| crystal | method | remark | result |
|---|---|---|---|
| nickel subsulfide (10-11) (R32)/HoTl(110) (Pm-3m) | r2SCAN+rVV10 | - | work per unit area to separate the interface into two free surfaces 2.16 J/m2; minimum interfacial distance 2.58 Å; work function of Ni3S2 minus that of HoTl 0.894 eV |
| NiMnSb(100) (F-43m)/titanium carbide (100) (Fm-3m) | r2SCAN+rVV10 | - | work per unit area to separate the interface into two free surfaces 2.74 J/m2; minimum interfacial distance 1.85 Å; work function of NiMnSb minus that of TiC -0.534 eV |
| tin(110) (I41/amd)/dihafnium silicide (101) (I4/mcm) | r2SCAN+rVV10 | - | work per unit area to separate the interface into two free surfaces 2.67 J/m2; minimum interfacial distance 2.71 Å; work function of Sn minus that of Hf2Si 1.04 eV |
| LaAsTe(001) (Pnma)/K2HgO2(001) (I4/mmm), fit 2 | r2SCAN+rVV10 | - | work per unit area to separate the interface into two free surfaces 0.614 J/m2; minimum interfacial distance 2.36 Å; interface dipole barrier 3.28 eV |
| lead iodide (0001) (P63mc) [4H polytype]/RbSmS2(10-14) (R-3m) | r2SCAN+rVV10 | - | work per unit area to separate the interface into two free surfaces 0.227 J/m2; minimum interfacial distance 3.53 Å; interface dipole barrier -0.000356 eV |
| ruthenium diselenide (100) (Pa-3)/AlInP2(100) (P-4m2) [zincblende (110)] | r2SCAN+rVV10 | - | work per unit area to separate the interface into two free surfaces 1.21 J/m2; minimum interfacial distance 2.41 Å; interface dipole barrier -0.212 eV |
| Pca21 ZrO2(100) on P-3m1 Ge2Sb2Te5(0001) | r2SCAN+rVV10 | - | work per unit area to separate the interface into two free surfaces 0.298 J/m2; minimum interfacial distance 3.08 Å; interface dipole barrier 0.315 eV |
| rhodium(111) (Fm-3m)/hafnium tritelluride (001) (P21/m) | r2SCAN+rVV10 | - | work per unit area to separate the interface into two free surfaces 1.83 J/m2; minimum interfacial distance 2.56 Å; work function of Rh minus that of HfTe3 0.180 eV |
| magnesium fluoride (100) (P42/mnm)/lead sulfide (100) (Fm-3m) | r2SCAN+rVV10 | - | work per unit area to separate the interface into two free surfaces 0.261 J/m2; minimum interfacial distance 3.06 Å; interface dipole barrier 0.0845 eV |
| AlInN2(010) (Pmc21) [wurtzite (10-10)]/bismuth oxyselenide (101) (I4/mmm), fit 3 | r2SCAN+rVV10 | - | work per unit area to separate the interface into two free surfaces 0.973 J/m2; minimum interfacial distance 2.21 Å; interface dipole barrier 0.765 eV |
| magnesium(0001) (P63/mmc)/FeCo(110) (Pm-3m), fit 2 | r2SCAN+rVV10 | - | work per unit area to separate the interface into two free surfaces 2.62 J/m2; minimum interfacial distance 2.50 Å; work function of Mg minus that of FeCo -1.18 eV |
| molybdenum disilicide (001) (I4/mmm)/silicon carbide (110) (F-43m) | r2SCAN+rVV10 | this method failed a lab check: work of separation | work per unit area to separate the interface into two free surfaces 3.26 J/m2 |